* low-density a-InGaZnO4 model with ρ = 5.53 g·cm⁻³, Zn atom (bonded to 4 O; 3.29 Å from the defect) at an O vacancy holding two H (charge +2; as one H on metal and a hydroxyl; the missing O was bonded to 1 Ga and 2 Zn; nearest metals Ga at 2.1 Å, Zn at 2.2 Å, Zn at 2.5 Å, Zn at 3.3 Å and Ga at 3.9 Å): LAK on r²SCAN geometries (remark: such values missed their lab check; a learned potential made the glass) ⁶⁷Zn C_Q 29.8 MHz